DFT results

Within DD-RSH-CAM, the B_Al defect in InAlP2 (P-4m2, No. 115) is found to have a shortest B–P separation, defect charge 0 of 2.08 Å and a Δr(B) from the lattice site, q = 0 of 0.00 Å.